1. hexagonal intermetallic YGa<sub>3</sub> (#194), neutral Y-site vacancy (VY), supercell of 24 atoms, under gallium-rich conditions: PBE (remark: doubtful: it includes the strain energy of another functional's geometry) E<sub>form</sub> 0.52 eV